Simulation summary

With r2SCAN, we obtain for Ti3Al5 in No. 47 a net magnetic moment of 0.00 μB/atom.